Computed values

[r²SCAN] low-density a-InGaZnO4 (ρ = 4.75 g/cm³), Zn atom (bonded to 4 O; 3.62 Å from the defect) at an O vacancy (charge 0; the missing O was bonded to 2 In and 1 Zn; nearest metals In at 2.1 Å, In at 2.2 Å, Zn at 2.5 Å, Zn at 2.8 Å and Zn at 3.6 Å) (remark: not checked against measurements; a learned potential made the glass; with the core hole its sign may differ): Zn 1s XPS binding energy shift (initial-state approximation) referenced to the mean of all Zn sites in the defect-free film = 0.07 eV, initial-state chemical shift of the Zn 1s XPS binding energy from the same atom's defect-free value = -0.01 eV